First-principles data

[GW (G₀W₀@r2SCAN)] monoclinic As2Ba4ClI [P2/m], S on the Cl site (S_Cl), 1 in 4 (remark: doubtful): calculated largest energy gap near the Fermi level = 0.898 eV, calculated energy of the lowest unoccupied state relative to the highest occupied state = 0.898 eV
[GGA-PBEsol] orthorhombic PdYbZn [Pnma], (001) surface, 3.9 Å film (remark: doubtful: the k-mesh, or the interpolation on it, may be too coarse): work function φ = 3.12 eV
[HSEsol+SOC] Ga3AlN4 [R3m], (11-20) surface, 6.3 Å film: IP = 6.49 eV
[PET-OMAD-S (machine-learned potential)] orthorhombic TiV5W6 [Immm]: average volume per atom = 14.4 Å³/atom
[mBEEF] trigonal Al4Fe7Ga [P-3m1], (10-10) surface, 3.5 Å film (remark: doubtful: it includes the strain energy of another functional's geometry): γ_surf = 2.19 J/m²
[r²SCAN] cubic F3FrSr [Pm-3m], neutral F vacancy (V_F), 35-atom cell: average displacement of first-nearest-neighbor atoms away from the defect site = -0.004 angstrom, maximum host-atom displacement = 0.112 angstrom
[r²SCAN] MnPdNiGa [I-4m2], (100) surface, 5.7 Å film: net magnetic moment μ = 1.17 μB/atom
[r²SCAN] PtCu5Zn6 [Immm], (001) surface, 5.7 Å film: work function φ = 4.56 eV
[HSE] monoclinic Ag4Ge2La3Sn2 [C2/m], (110) surface, 6.5 Å film: electronic density of states near the Fermi level (within about 0.2 eV) = 0.575 states/eV per atom
[HSE] tetragonal iron disilicide [P4/mmm], Cr on the Fe site (Cr_Fe), 1 in 8: electronic density of states near the Fermi level (within about 0.4 eV) = 0.117 states/eV per atom
[HSE] triclinic Ag4Al7 [P1], neutral Ag vacancy (V_Ag) (site 4 of 4), 33-atom cell: electronic density of states near the Fermi level (within about 0.4 eV) = 0.286 states/eV per atom
[r²SCAN] tetragonal HgTe2Zn [I-42d], (110) surface, 8.9 Å film: IP = 5.30 eV
[HSE] Y3Cu4Si2 [C2/m] (remark: doubtful: it includes the strain energy of another functional's geometry): formation energy per atom = -0.56 eV atom⁻¹
[HSE] tetragonal LiNa2PSe4 [I-4], (100) surface, 10.7 Å film: γ_surf = 0.19 J/m²
[rev-vdW-DF2] L21 AlCo2Fe, Pb on the Co site (Pb_Co), 1 in 16 (remark: doubtful): net magnetic moment of the simulation cell (spin only) = 39.5 μ_B
[r2SCAN+D3(BJ)] triclinic BaF12V2 [P1], nanosheet, 2 layers: cleavage energy Ecl = 0.15 J/m²